{"compound": "MgMnV2O6", "space_group": "Cm", "method": "r2SCAN+U shifted to the HSE06 gap", "direct absorption edge (α = 1 μm⁻¹) [eV]": 3.52, "calculated onset–gap separation (E_onset − E_gap) [eV]": 0.01, "direct absorption edge (α = 10 μm⁻¹) [eV]": 4.28, "coefficient of direct absorption for 589 nm light [per μm]": 0.00, "ideal solar cell efficiency η (thickness L = 0.5 μm, direct absorption) [%]": 1.1}
{"compound": "defect chalcopyrite MgGa2Se4", "method": "r2SCAN+rVV10 shifted to the HSE06 gap", "direct absorption edge (α = 1 μm⁻¹) [eV]": 3.00, "calculated onset–gap separation (E_onset − E_gap) [eV]": 0.03, "direct absorption edge (α = 10 μm⁻¹) [eV]": 3.73, "coefficient of direct absorption for 589 nm light [per μm]": 0.00, "ideal solar cell efficiency η (thickness L = 0.5 μm, direct absorption) [%]": 4.5}
{"compound": "trigonal LiBaCeBr6 (lithium barium cerium bromide)", "space_group": "P-31c", "method": "r2SCAN+U shifted to the HSE06 gap", "direct absorption edge (α = 1 μm⁻¹) [eV]": 6.17, "calculated onset–gap separation (E_onset − E_gap) [eV]": 1.36, "direct absorption edge (α = 10 μm⁻¹) [eV]": 7.12, "coefficient of direct absorption for 589 nm light [per μm]": 0.00, "ideal solar cell efficiency η (thickness L = 0.5 μm, direct absorption) [%]": 0.0}
{"compound": "tetragonal C4H12BrN", "space_group": "P4/nmm", "method": "r2SCAN+rVV10 shifted to the HSE06 gap", "direct absorption edge (α = 1 μm⁻¹) [eV]": 6.20, "calculated onset–gap separation (E_onset − E_gap) [eV]": 0.07, "direct absorption edge (α = 10 μm⁻¹) [eV]": 6.32, "coefficient of direct absorption for 589 nm light [per μm]": 0.00, "ideal solar cell efficiency η (thickness L = 0.5 μm, direct absorption) [%]": 0.0}
{"compound": "wurtzite MgO", "space_group": "P6_3mc", "method": "r2SCAN shifted to the HSE06 gap", "direct absorption edge (α = 1 μm⁻¹) [eV]": 5.20, "calculated onset–gap separation (E_onset − E_gap) [eV]": 0.04, "direct absorption edge (α = 10 μm⁻¹) [eV]": 5.84, "coefficient of direct absorption for 589 nm light [per μm]": 0.00, "ideal solar cell efficiency η (thickness L = 0.5 μm, direct absorption) [%]": 0.0}
{"compound": "triclinic C18H28Br2", "space_group": "P-1", "method": "r2SCAN+rVV10 shifted to the HSE06 gap", "direct absorption edge (α = 1 μm⁻¹) [eV]": 5.04, "calculated onset–gap separation (E_onset − E_gap) [eV]": 0.02, "direct absorption edge (α = 10 μm⁻¹) [eV]": 5.04, "coefficient of direct absorption for 589 nm light [per μm]": 0.00, "ideal solar cell efficiency η (thickness L = 0.5 μm, direct absorption) [%]": 0.0}
{"compound": "Ba3SrMo4O16", "space_group": "P1", "method": "r2SCAN shifted to the HSE06 gap", "direct absorption edge (α = 1 μm⁻¹) [eV]": 5.63, "calculated onset–gap separation (E_onset − E_gap) [eV]": 0.14, "direct absorption edge (α = 10 μm⁻¹) [eV]": 5.76, "coefficient of direct absorption for 589 nm light [per μm]": 0.00, "ideal solar cell efficiency η (thickness L = 0.5 μm, direct absorption) [%]": 0.0}
{"compound": "Ag2Zn3F8", "space_group": "C2/m", "method": "r2SCAN shifted to the HSE06 gap", "direct absorption edge (α = 1 μm⁻¹) [eV]": 4.48, "calculated onset–gap separation (E_onset − E_gap) [eV]": 0.88, "direct absorption edge (α = 10 μm⁻¹) [eV]": 6.51, "coefficient of direct absorption for 589 nm light [per μm]": 0.00, "ideal solar cell efficiency η (thickness L = 0.5 μm, direct absorption) [%]": 0.1}
{"compound": "tetragonal FeThF6 (iron thorium fluoride)", "space_group": "I4/mmm", "method": "r2SCAN+U shifted to the HSE06 gap", "direct absorption edge (α = 1 μm⁻¹) [eV]": 4.48, "calculated onset–gap separation (E_onset − E_gap) [eV]": 0.64, "direct absorption edge (α = 10 μm⁻¹) [eV]": 6.23, "coefficient of direct absorption for 589 nm light [per μm]": 0.00, "ideal solar cell efficiency η (thickness L = 0.5 μm, direct absorption) [%]": 0.0}
{"compound": "monoclinic Ag2PbCl4 (silver lead chloride)", "space_group": "C2/m", "method": "r2SCAN+rVV10 shifted to the HSE06 gap", "direct absorption edge (α = 1 μm⁻¹) [eV]": 4.08, "calculated onset–gap separation (E_onset − E_gap) [eV]": 0.17, "direct absorption edge (α = 10 μm⁻¹) [eV]": 4.34, "coefficient of direct absorption for 589 nm light [per μm]": 0.00, "ideal solar cell efficiency η (thickness L = 0.5 μm, direct absorption) [%]": 0.0}
{"compound": "triclinic MgMnSiO5", "space_group": "P-1", "method": "r2SCAN+U shifted to the HSE06 gap", "direct absorption edge (α = 1 μm⁻¹) [eV]": 3.33, "calculated onset–gap separation (E_onset − E_gap) [eV]": 0.11, "direct absorption edge (α = 10 μm⁻¹) [eV]": 3.38, "coefficient of direct absorption for 589 nm light [per μm]": 0.00, "ideal solar cell efficiency η (thickness L = 0.5 μm, direct absorption) [%]": 1.8}
{"compound": "orthorhombic CsAg2Br2Cl", "space_group": "Cmcm", "method": "r2SCAN+rVV10 shifted to the HSE06 gap", "direct absorption edge (α = 1 μm⁻¹) [eV]": 3.56, "calculated onset–gap separation (E_onset − E_gap) [eV]": 0.04, "direct absorption edge (α = 10 μm⁻¹) [eV]": 4.41, "coefficient of direct absorption for 589 nm light [per μm]": 0.00, "ideal solar cell efficiency η (thickness L = 0.5 μm, direct absorption) [%]": 1.0}